DFT results

PBEsol ΔSCF on HSE06 geometries run on SiO2 film on the Si(001) substrate in model 3, Si atom (bonded to 1 H at 1.48 Å and 3 Si at 2.32 to 2.33 Å; bonded to the added H; 2.1 Å into the Si from the interface) at a Si vacancy with added 2 H (charge -1; spin moment 1 μB; 3.4 Å into the Si from the interface) in a stack (remark: atoms' shifts narrowly missed their lab check; one small model of the interface; the mean of any spin-split line; the frozen core made Si's shifts 12% too large in test molecules) finished: Si 2p core-level shift relative to the same atom in the defect-free structure = -0.36 eV